DFT results

AuInO [Cmme], -2.25% biaxial strain in (001), no Poisson relaxation
functional: MACE-MPA-0 (machine-learned potential)
energy relative to the unstrained cell: 6.414 meV/atom
mean in-plane stress, positive in tension: -2.253 GPa

AlAs2CuP2 [C2]
functional: PBEsol
hole mass (harmonic mean over directions): 0.379 m_e